Simulation summary

AlN, substitutional germanium impurity at the aluminum site adjacent to a substitutional lithium impurity at the aluminum site, charge +1, spin 1, about C1 symmetry, nucleus: Al with 4 N at 1.87 to 1.89 Å, 1.89 Å from the atom with the most spin, mean of 2 alike by HSE06 hybrid DFT (remark: the ground state is unsure; the isotropic part lacks core polarization) => ²⁷Al Fermi contact coupling A_iso -13.4 MHz, ²⁷Al dipolar hyperfine coupling b (A∥ = a_iso + 2b) 0.61 MHz
alpha-Al2O3 [R-3c], Mo on Al's site, charge +2, spin 1/2, about C1 symmetry, nucleus: Al with 6 O at 1.83 to 2.00 Å, 3.58 Å from the atom with the most spin by PBEsol on HSE06 geometries (remark: the isotropic part lacks core polarization) => ²⁷Al Fermi contact coupling A_iso 17.0 MHz, ²⁷Al dipolar hyperfine coupling b (A∥ = a_iso + 2b) 1.67 MHz